* ZrCp(NMe2)3 adsorbed on amorphous Al2O3 with 7.2 F per nm², not dissociated, surface concentration 0.45E14 cm-2: r2SCAN+rVV10 (remark: one small patch, and a learned potential made the glass; the surface is metastable, as it has a lower form; a bond of the surface opens) E_def(surface) 1.49 eV, deformation energy of the adsorbate 0.98 eV, interaction energy of the deformed adsorbate and surface -4.86 eV, non-local van der Waals contribution to the adsorption energy -0.72 eV